Computed values

Q: What does r2SCAN meta-GGA give for Ba1 Cu1 O5 Pr2 (P4/mbm, no. 127) (at T = 600 K)?
A: The cutoff frequency for 50% of the phonon heat transport in 100 nm grains is 79 cm-1 and the cutoff frequency for 90% of the phonon heat transport in 100 nm grains is 386 cm-1.